Compound  Symmetry  Method  TASK-calculated energy separation between the lowest direct gap and the fundamental gap [eV]
NaTaO3  R-3  TASK  0.01
rutile MgF2  P42/mnm  TASK  0.00
rhombohedral ZnSc2Ga2O7  R3m  TASK  0.00
delafossite CuTaN2  R-3m  TASK  0.28